clean TiN(100) slab, surface Ti atom (bonded to H and 5 N, and to B of the adsorbate; 0.1 Å below the adsorbate-free surface's top heavy atom; one of 2 alike) beside intact adsorbed BH3, 0.86 nm⁻² coverage | RPBE ΔSCF on r2SCAN+rVV10 geometries (remark: its lab check passed, but had no case like this; its calibration, in a metal, may not carry over) | Ti 2p3/2 BE (vs. EF, one-point calibration to experiment) 454.83 eV